Crystal & Case & Functional & Remark & Shortest Si-N bond distance [angstrom] & Longest Si-N bond distance [angstrom] & Interatomic distance of the Si-O bond (substrate to adsorbate) [angstrom] \\
\hline
clean β-Si$_{3}$N$_{4}$(0001) surface & surface Si atom (bonded to 3 N, and to O of the adsorbate; 0.2 Å below the adsorbate-free surface's top heavy atom) beside intact adsorbed N2O, at a coverage of 0.67/nm² & r²SCAN+rVV10 & the surface is metastable, as it has a lower form & 1.72 & 1.76 & 1.69 \\